α-Al2O3, point defect Na_Al, C3-symmetric defect with net charge +1; HSE06 at r²SCAN's lattice (remark: the ground state's spin is unsure); mean distance from Na to 3 O neighbours (for the defect's Na): 2.114 Å
Si segregated at the Σ9 (114)[1-10] symmetric tilt grain boundary in fcc Cu, Γ = 1/1.08 atoms/nm²; r²SCAN (remark: only its sign was checked against measurements); Rice-Wang change in the work of separation per solute atom (negative if embrittling) (solute at its most stable site on either fracture surface): -0.23 eV; change in the work of separation per area (solute at its most stable site on either fracture surface): -0.03 J/m²
non-crystalline In-Zn oxide of metal composition In:Zn = 2:1, In atom (bonded to 6 O; to 5 O without the defect; 3.70 Å from the defect) at an O vacancy (charge +2; the missing O was bonded to 4 In and 1 Zn; nearest metals Zn at 2.3 Å, In at 2.4 Å, In at 2.4 Å, In at 2.5 Å and In at 2.8 Å); r²SCAN (remark: such values missed their lab check, which had only other elements; a learned potential made the glass; includes a lasting rearrangement of the glass); quadrupole coupling C_Q of ¹¹⁵In: 165 MHz; field-gradient asymmetry η: 0.32
cleavage of the B–N bond between B(NH2)2 and NHB(NH2)2 by HF2⁻ (aq), cluster model of BN, 3 extra explicit H2O, [etchant] = 1 M, associative pathway; PBE0-D3(BJ)/SMD//B3LYP-D4 (remark: this method missed its lab check); Gibbs energy barrier at 25 °C (largest rise from the reactants or any minimum reached first): 64.3 kJ/mol; log10 of the Eyring rate per bond in s⁻¹ (25 °C, 1 mol/L of etchant): 1.5
anatase (TiO2), point defect Ni_Ti, spin-polarized, total moment 1 μB at charge state -1 and 2 μB at charge state -2; DD-r²SCAN + one-dimensional multiphonon theory with HSE06 coupling (remark: the host also self-traps holes; from an extrapolated curve; other routes probably dominate; such values missed their lab check badly, and real capture can be far faster); direct multiphonon capture cross-section at 300 K (hole capture at charge -2): 2.1e-17 cm²
CCCHCO on Ir(100); optB88-vdW//rev-vdW-DF2 (remark: the same calculation in rev-vdW-DF2 missed its lab check); formation energy (against CH4(g), H2O(g) and H2(g)): 4.65 eV
excess chlorine atom in a-Ru70Ta30, averaged over structural models, ZPE neglected; PBEsol on rescaled r²SCAN geometries (remark: not checked against measurements; an unconverged hop may be higher; for H in metallic glasses such barriers are mostly above the measured ones; a learned potential made the glass); activation energy of permeation (per atom, from Cl2 gas): 2.58 eV
freestanding (100)-oriented Hf0.5Zr0.5O2 thin film 6 cation layers thick, cut from the ferroelectric orthorhombic Pca2_1 phase, polar axis c, Hf and Zr in alternate planes, 1×2 cell, bare, doped with 1 Y for Hf and 1 interstitial H per 51 Å² cell, dopants in the outermost cation layer at the face with the lower vacuum level before doping; PBEsol on r²SCAN+rVV10 geometries (remark: the same calculation in r2SCAN+rVV10 missed its lab check; the doped film is only metastable; the doped film is only metastable with the dopants in the middle); segregation energy from the film's middle (negative if favorable): -1.525 eV per Y
clean Ru(10-10) surface after addition of 13.1 O/nm², recoil ejection of RuO from the surface, outward-normal kick to the whole RuO group incl. shared ligands, 8 Ru-Ru, 2 Ru-O and 2 O-Ru bonds to the surface, Ru 1.59 Å below the highest atom, 0.92 nm² cell, 0 K, single trajectory at 10.74 eV recoil; r²SCAN molecular dynamics; gain in potential energy (at 146.07 fs): 8.57 eV; gain in potential energy (at 200.06 fs): 8.47 eV
V2AlC in P63/mmc, MAX-phase structure under uniaxial tensile stress along [2-1-10], lateral and shear stresses relaxed to zero; r²SCAN; Young's modulus (at small strain): 311 GPa
polar orthorhombic (Pca21) HfO2 with La on 9.38% of the cation sites and V on 9.38% of the cation sites, stress-free, one quasi-random Hf26La3V3O64 cell, uniform polarization reversal with oxygen crossing the cation planes, through Pbcm; PBEsol (remark: not checked against measurements; the polar phase is strongly distorted); switching barrier: 123.2 meV per formula unit; energy of the reversed state relative to the start, with the dopants left in place: 18.8 meV per formula unit; spontaneous polarization (half the charge switched along c): 83.1 μC/cm²
H3PO4-assisted hydrolysis of the Si–O bond in the SiO2 cluster model Si(OSiH3)2Cl-OSiH3 in aqueous solution, 3 extra explicit H2O, [etchant] = 1 M, associative pathway; r²SCAN-D4/SMD//B3LYP-D4 (remark: this method missed its lab check); Gibbs energy of the second intermediate relative to the separated reactants (adduct, 25 °C): 42.3 kJ/mol; Gibbs energy of the third transition state relative to the separated reactants (Si-O breaks, 25 °C): 56.8 kJ/mol
elementary step HfH(NH)F* → HfHF* + NH* on HfN(100) with mixed Hf/N termination; rev-vdW-DF2 (remark: this method puts whole depositions too far uphill); reaction energy (each species adsorbed separately): 1.84 eV
amorphous 1:4:1 indium-gallium-zinc oxide, O atom (bonded to 2 Ga and 1 Zn; 3.99 Å from the defect) at an O vacancy with one H 2.6 Å away (charge -1; as H on metal; the missing O was bonded to 1 In and 2 Ga; the metals nearest to the vacant site are Ga at 1.4 Å, In at 1.9 Å, Ga at 2.1 Å, Zn at 3.1 Å and Ga at 3.4 Å); HSE06 on r²SCAN geometries (remark: such values missed their lab check; a learned potential made the glass; metals trap two of the electrons, and in HSE06 such forms are almost never as stable as charge +1); quadrupole coupling C_Q of ¹⁷O: 5.67 MHz
N_i point defect near the SiO2-on-Si3N4 interface, a-Si3N4, distance to interface 1 = 1.3 Å, q = +1: bonds to 1 N + 1 Si, q = -1: bonds to 1 N + 2 Si; HSE06 (remark: one site in one model; this method missed its lab check); transition level above valence band of amorphous Si3N4 (0/-1): 2.68 eV; transition level below conduction band of amorphous Si3N4 (0/-1): 1.76 eV; transition level above valence band of amorphous SiO2 (0/-1): 5.10 eV; transition level below conduction band of amorphous SiO2 (0/-1): 2.37 eV
monoclinic P21/c HfO2 with 6.25% cation-site Er doping and 1.56% of O sites vacant for charge compensation, epitaxially strained to the (001) plane of the polar phase at -2% biaxial strain, in its own lowest-energy orientation, single Hf30Er2O63 SQS; HSE06 on r²SCAN+rVV10 geometries (remark: not checked against measurements); energy relative to the polar Pca21 film: -40.5 meV per formula unit
NiAl in Pm-3m, one I atom captured by the Al monovacancy, I coordinated by 8 Ni and 6 Al, vacancy formation energy included, I referenced to I2 gas and removed Al to elemental Al; PBEsol on rescaled r²SCAN geometries (remark: not checked against measurements); solution energy (without zero-point energy): 4.30 eV; solution energy (with zero-point energy from r2SCAN): 4.32 eV
F-substituted AlN(0001) (2.0 N per nm² → 3 F each, F/Al_top = 3/4), in-plane supercell area: 1.00 nm2; r²SCAN+rVV10 (remark: a rebuilt layer, which a real surface needn't reach; the polar slab has an unscreened field); number of broken back bonds in the cell: 3
non-crystalline In-Zn oxide of metal composition In:Zn = 1:5, In atom (bonded to 4 O; 3.69 Å from the defect) at an O vacancy holding one H (charge +1; as H on metal; the missing O was bonded to 2 In and 2 Zn; nearest metals Zn at 1.9 Å, In at 2.2 Å, In at 2.4 Å, Zn at 2.7 Å and Zn at 3.6 Å); LAK on r²SCAN geometries (remark: such values missed their lab check, which had only other elements; a learned potential made the glass); quadrupole coupling C_Q of ¹¹⁵In: -215 MHz
bixbyite In2O3 in Ia-3, Os on In's site, charge +2, spin 3/2, on the In site with 6 O at a mean 2.18 Å, about S6 symmetry, nucleus: O with 1 Os at 1.97 Å and 3 In at 2.24 to 2.33 Å, 1.97 Å from the atom with the most spin, mean of 6 alike; PBEsol on HSE06 geometries; isotropic ¹⁷O hyperfine coupling a: -2.03 MHz; axial ¹⁷O hyperfine coupling b (A∥ = a + 2b): 2.89 MHz; quadrupole coupling eQVzz/h of ¹⁷O: -2.98 MHz; net spin on the atom (in its Voronoi cell): 0.122 electrons
glassy GeSe2, reaction Ge-Se + H2S → Ge-SH + H-Se of one molecule with one Ge-Se bond, site selected for a low-lying product state, Ge–Se distance 2.38 Å, first shell of 4 Se for the attacked Ge and 2 Ge for the leaving Se, Ge–Se–Ge = 81°; PBE0-D3(BJ) on r²SCAN+rVV10 geometries (remark: a learned potential made the glass); calculated gap of the cell at Γ (before the molecule comes): 2.25 eV; calculated gap of the cell at Γ (with the molecule beside it, before it reacts): 2.24 eV; calculated gap of the cell at Γ (at the transition state): 2.23 eV; calculated gap of the cell at Γ (in the product): 2.22 eV
ZnInGaO4 in R3m, Mn on Zn's site, ordered model, charge +3, 2 unpaired electrons; HSE06 (partly with r²SCAN force constants) + T-matrix (remark: not checked against measurements; the defect's scattering is probably a little low; a charged defect's resonance can depend on the cell's size; leaves out scattering by the defect's spin or reorientation; the real, disordered material conducts heat much less well); lowest resonant phonon-scattering frequency (sharp or broad, from the scattering phase shifts): 2.0 THz
non-crystalline In-Zn oxide of metal composition In:Zn = 1:2, Zn atom (bonded to 4 O; 3.99 Å from the defect) at an O vacancy holding two H (charge +2; as one H on metal and a hydroxyl; the missing O was bonded to 1 In and 3 Zn; nearest metals Zn at 1.7 Å, In at 1.9 Å, Zn at 2.2 Å, Zn at 2.7 Å and In at 3.3 Å); r²SCAN (remark: not checked against measurements; a learned potential made the glass; without the cell's charged background, about 0.2 eV higher per unit of positive charge; with the core hole its sign may differ); initial-state Zn 1s binding-energy shift (relative to its element's mean in the defect-free film): 0.23 eV; initial-state Zn 1s binding-energy shift (relative to the same atom without the defect): -0.01 eV
5-atom Re cluster on bare β-Si3N4(0001), lowest-energy 3D or upright configuration; r²SCAN+rVV10 (remark: the surface is metastable, as it has a lower form); shortest Re-Re distance within the cluster: 2.21 Å; shortest distance to a surface N atom: 1.94 Å; net Bader charge on the cluster: 1.63 e; net Hirshfeld spin moment on the cluster: 2.9 μB; adhesion energy against the free cluster frozen in this shape (positive if bound): 17.30 eV
alpha-quartz SiO2, Ga_Si–Cu_i complex, charge -1, spin 1/2, about C1 symmetry, nucleus: Si with 4 O at 1.64 to 1.72 Å and 1 Cu at 2.34 Å, 2.34 Å from the atom with the most spin; DD-PBE0 on HSE06 geometries (remark: this charge is never the stable one); net spin on the atom (in its Voronoi cell): 0.226 electrons
interstitial H near the interface of Al2O3 on cation-terminated In0.5Ga0.5As(001), 0.1 Å into the amorphous Al2O3 from interface 1, the upper cation-terminated (001) face of In0.5Ga0.5As against Al2O3, bonded to 1 O at charge +1, bonded to 1 O at charge -1; HISS (remark: one site in one model; the H stays a proton, with its electrons on the stack's own atoms; the same calculation in HSE06 missed its lab check); effective correlation energy U (charge 0): -0.40 eV
HfO2 with the monoclinic P21/c structure and dual cation substitution by Ba (6.25%) and Ta (12.5%), σ = 0, single SQS configuration, Hf26Ta4Ba2O64; r²SCAN+rVV10; density: 9.727 g/cm³; effective polar phonon frequency: 311 cm-1
the reaction CoCp2* → Co(cyclo[CCHCHCHCH])(Cp)* + H* on Co/Si-terminated CoSi(100) precovered with 6.4 Cl per nm², 1.56 nm² cell; optB88-vdW//rev-vdW-DF2 (remark: the same calculation in rev-vdW-DF2 missed its lab check on clean surfaces' barriers; includes a transfer of charge that depends on the cell, and is probably overstated); activation barrier from the adsorbed reactant: 0.83 eV
V_O near the amorphous-Al2O3/ZnO(11-20) interface, distance into ZnO from interface 2: 0.6 Å, first coordination shell of 1 Al and 3 Zn; HSE06 (remark: one site in one model; this method missed its lab check; includes rebonding); mass-weighted displacement ΔQ between the charge states (+2/0): 11.7 amu^½ Å
reaction Zr(N(CH3)2)* → Zr(CH3NCH2)* + H* on Al-terminated D023-ZrAl3(110); rev-vdW-DF2 (remark: this method missed its lab check; the barrier may be too low, as DFT didn't follow the whole path); activation barrier from the adsorbed reactant: 0.75 eV
aqueous cleavage of the Zn-O bond of Zn(OH)(H2O)2-OZn(OH)(H2O)2 (a cluster model of an oxide of In, Ga, Zn or Sn, such as IGZO or ITO) by acid hydrolysis with H3O⁺, hydrolysis in 1 M etchant with 3 extra explicit solvent waters; ωB97M-V/SMD//B3LYP-D4 (remark: this method missed its lab check; includes the metal's uptake of water; the metal may hold too few waters; forms with a further bridge, which can be much lower, were left out); Gibbs energy of the reactant complex relative to the separated reactants (25 °C): -59.9 kJ/mol; Gibbs energy of the transition state relative to the separated reactants (Zn-O breaks, 25 °C): -24.4 kJ/mol
SiO2 on Si(001) (model 3), Si vacancy (charge -2; 3.4 Å into the Si from the interface; nearest its centre are Si at 0.8 Å, Si at 2.1 Å and Si at 2.2 Å) in a stack; PBEsol on HSE06 geometries (remark: atoms' shifts narrowly missed their lab check; one small model of the interface); initial-state Si 2p binding-energy shift caused by the defect (one atom 3.8 Å from the defect's centre, the highest in value of 3 sorts there): -0.57 eV; initial-state O 1s binding-energy shift caused by the defect (one atom 4.0 Å from the defect's centre): -0.90 eV; initial-state Si 2p binding-energy shift caused by the defect (one atom 4.0 Å from the defect's centre): -0.63 eV